crystal & space group & case & lab value & functional & remark & result \\
\hline
Fe6Al2B & P-62m & - & - & r2SCAN meta-GGA & - & cell volume per atom 11.5 A^3/atom \\
CsLi2O3H3 & P21/m, no. 11 & - & - & r2SCAN meta-GGA & - & shear modulus G 16 GPa; elastic modulus 39 GPa \\
AlGa2AsSe3 & Cm, no. 8 & - & - & r²SCAN+rVV10 & - & cell volume per atom 24.1 A^3/atom \\
intermetallic Mn2Pd3(401) surface & Cmmm, no. 65 & - & - & r2SCAN meta-GGA & - & workfunction 4.19 eV \\
Ag2I3Br(-111) surface & P-1, no. 2 & - & - & r²SCAN+rVV10 & - & γ_surf 0.25 J/m2 \\
intermetallic Fe2Be(111) surface & I4/mcm, no. 140 & - & - & r2SCAN meta-GGA & - & workfunction 4.35 eV \\
Ga2SrGe2O8 & P21/c, no. 14 & - & - & HSE06 hybrid DFT & - & calculated energy gap 5.16 eV \\
intermetallic SrPd5 & P6/mmm, no. 191 & - & density 9.266 g/cm³ (Cu5Ca type) & r²SCAN+rVV10 & - & density ρ 9.39 g/cm^3; energy relative to competing phases -5 meV per atom; cohesive energy per atom 4.39 eV atom⁻¹; DOS at the Fermi level 0.85 per eV per atom \\
MoFeP & Pnma & - & - & r2SCAN meta-GGA & the magnetic order is undecided & maximum local moment m_max 0.44 μB; magnetization 0.00 T; modulus of the electron spin polarization P(EF) 0.00 %; lowest energy among non-FM spin configurations, referenced to FM -4 meV per magnetic atom \\
C15 LaPt2 & Fd-3m & - & - & the RPA on formation and cohesion (on r²SCAN's orbitals) & - & energy of formation from the elements within the RPA -1.061 eV atom⁻¹ \\
C15 LaRh2 & Fd-3m & (111) surface & - & r2SCAN meta-GGA & - & workfunction 2.69 eV \\
intermetallic Zr5Sn4(11-22) surface & P63/mcm, no. 193 & - & - & r2SCAN meta-GGA & - & γ_surf 1.37 J/m2 \\
Hf3ZrO (hafnium zirconium oxide) & Cm, no. 8 & - & - & r2SCAN meta-GGA & - & calculated energy gap 0.00 eV \\
Y3CS2 & Immm & - & - & r2SCAN meta-GGA & - & cell volume per atom 19.8 A^3/atom \\
HfTi3As2 (hafnium titanium arsenide) & I4mm, no. 107 & - & - & PBEsol+DMFT at 600 K with a fixed double counting, paramagnetic & - & calculated paramagnetic-phase band gap from dynamical mean-field theory 0.0 eV; DMFT mass enhancement 1.25; DMFT Sommerfeld coefficient Cel/T per formula unit 10.0 mJ/(mol K²); maximum instantaneous local moment along a single axis (DMFT) 1.65 μB; largest PM-state long-lived site magnetic moment along one axis calculated with DMFT 0.20 μB \\
SrV4O10 & P-1 & - & - & r²SCAN+U & - & shear modulus G 46 GPa; elastic modulus 119 GPa \\
hafnium titanate & P-1, no. 2 & - & - & r²SCAN+DMFT at 600 K, paramagnetic & - & maximum instantaneous local moment along a single axis (DMFT) 1.14 μB; largest PM-state long-lived site magnetic moment along one axis calculated with DMFT 0.00 μB \\
intermetallic NdTh8(001) surface & I4/mmm, no. 139 & - & - & r2SCAN meta-GGA & - & γ_surf 1.15 J/m2 \\
tin(II) monofluorophosphate & P21/c, no. 14 & - & - & G0W0 from r²SCAN (with r²SCAN's spin-orbit coupling added) & - & smallest direct bandgap in single-shot GW (G₀W₀) with spin–orbit effects 6.05 eV; calculated difference between the direct and fundamental band gaps (G0W0+SOC) 0.00 eV \\
BiSc4Te3 & I4/mmm & - & - & r²SCAN+rVV10 & - & shear modulus G 36 GPa; elastic modulus 92 GPa \\
thallium magnesium fluoride fluoroperovskite & - & - & - & AFQMC on cohesion (against r²SCAN) & - & AFQMC correction to the cohesive energy -0.02 eV atom⁻¹ \\
NaLaMgH6 (sodium lanthanum magnesium hydride) & P3, no. 143 & - & - & r2SCAN meta-GGA & - & ΔHf -0.45 eV atom⁻¹ \\
SrCa2Ti2O7 (strontium calcium titanium oxide) & Cmc21, no. 36 & - & - & r2SCAN meta-GGA & - & ΔHf -3.40 eV atom⁻¹ \\
Sr6BiAl(BO3)6 & R-3 & - & - & r2SCAN meta-GGA & - & magnetization M 0.00 μB per atom \\
intermetallic MgPt7(111) surface & Fm-3m, no. 225 & - & - & r2SCAN meta-GGA & - & γ_surf 1.63 J/m2 \\
LiGeCl3 & R3c & - & - & HSE06 hybrid DFT & - & calculated smallest direct gap 4.93 eV \\
NdFe4B4 & P42/n & (120) surface & - & r2SCAN meta-GGA & - & γ_surf 2.21 J/m2 \\
AlTiTaO6 (aluminum titanium tantalum oxide) & Pc, no. 7 & - & - & r2SCAN meta-GGA & - & magnetization M 0.00 μB per atom \\
vanadium dioxide(M1) & P21/c, no. 14 & - & - & spin-polarised G0W0 from HSE06 (with r²SCAN+U's spin-orbit coupling added) & - & conduction band edge spin splitting (HSE06+G0W0 with SOC) 0.72 eV; HSE06+G0W0 band gap with spin-orbit coupling 1.86 eV; offset of the lowest unoccupied d level above the conduction band edge from HSE06-based G₀W₀ including spin-orbit coupling 0.00 eV \\
intermetallic Zr2Mn3Ni & R-3m, no. 166 & - & - & r2SCAN meta-GGA & - & magnetization M 1.23 μB per atom \\
intermetallic La2Cu2Pb & Cmmm, no. 65 & - & - & r2SCAN meta-GGA & - & magnetization M 0.00 μB per atom \\
intermetallic Fe2Ni7 & P-31m, no. 162 & - & - & r2SCAN meta-GGA & - & r2SCAN saturation magnetization μ_0M_s 1.28 T; self-consistent r2SCAN anisotropy field 1.16 T; (BH)max upper limit (r2SCAN, self-consistent) 324 kJ/m³; κ (magnetic hardness, r2SCAN, self-consistent) 0.68 \\